Calculated properties

At the DD-RSH-CAM level, F in an interstitial position in alpha-arsenic triselenide shows a nearest-neighbor F-As distance (charge state +1) of 1.68 angstrom and a nearest-neighbor F-As distance (charge state -1) of 1.81 angstrom.